Calculated properties

Hf4MnPd3 (#123) by r2SCAN+rVV10 -> average DOS within approximately ±0.2 eV of the Fermi level 0.712 states/eV per atom
In8Al (I4/mmm) by mBEEF (remark: doubtful) -> average DOS within approximately ±0.2 eV of the Fermi level 0.475 states/eV per atom
CrFe2Ni5 (#139) by SCAN+rVV10 -> average DOS within approximately ±0.2 eV of the Fermi level 0.855 states/eV per atom, spin polarization near the Fermi level -0.55 %, max. atomic spin moment m_s 2.864 Bohr magnetons
Ti2Co4InAl (#123) by SCAN (remark: doubtful) -> average DOS within approximately ±0.2 eV of the Fermi level 0.304 states/eV per atom, spin polarization near the Fermi level 83.79 %, max. atomic spin moment m_s 0.964 Bohr magnetons
NbS2 (#187), under 4 GPa pressure by LDA -> average DOS within approximately ±0.2 eV of the Fermi level 0.895 states/eV per atom, mean Fermi speed 2.636 10⁵ m/s
Zr4Ga2S (#12) by LDA -> average DOS within approximately ±0.2 eV of the Fermi level 0.771 states/eV per atom
CeCu2Si2 (I4/mmm) by r2SCAN (remark: doubtful) -> average DOS within approximately ±0.2 eV of the Fermi level 1.046 states/eV per atom
V5Ga4 (I4/mmm), +2.25% biaxial strain in the (001) plane by rMS-RPBEl -> average DOS within approximately ±0.2 eV of the Fermi level 0.500 states/eV per atom
Hf2ZrSe4Te2 (#164), +1% (0001) biaxial strain by LDA -> average DOS within approximately ±0.2 eV of the Fermi level 0.170 states/eV per atom
Ti4PtGa (#97), +2.4% (110) biaxial strain by r2SCAN -> average DOS within approximately ±0.2 eV of the Fermi level 1.205 states/eV per atom, total energy per atom referenced to zero strain 5.658 meV per atom, avg. in-plane stress (+ = tension) 2.387 GPa
WRu2Ni3Al4 (#99), uniaxially strained by +3% along [110], zero transverse strain by r2SCAN -> average DOS within approximately ±0.2 eV of the Fermi level 0.605 states/eV per atom, σ_uniaxial (tensile > 0) 9.586 GPa
Ni2Ag2Sn3 (#38) by PBEsol -> average DOS within approximately ±0.2 eV of the Fermi level 0.524 states/eV per atom, G_H 25.23 GPa, Young's modulus E in the Hill approximation 69.25 GPa, Poisson's ratio from the Hill-averaged bulk and shear moduli 0.372, polycrystalline longitudinal sound velocity 3.752 km/s, S-wave velocity of the polycrystalline material 1.692 km/s
Ti2V3N5 (P-6m2) by PBEsol -> average DOS within approximately ±0.2 eV of the Fermi level 0.545 states/eV per atom, spin polarization near the Fermi level -2.39 %, max. atomic spin moment m_s 0.061 Bohr magnetons
Ag2Sn5 (#12), fixed Ag2In5 cell by PBEsol (remark: doubtful) -> average DOS within approximately ±0.2 eV of the Fermi level 0.419 states/eV per atom
Sb2Ga2P3As (P3m1) by PBEsol -> average DOS within approximately ±0.2 eV of the Fermi level 0.354 states/eV per atom
Ti3Co3GeSi2 (#174), -1.5% [0001] uniaxial strain by TPSS -> average DOS within approximately ±0.2 eV of the Fermi level 0.813 states/eV per atom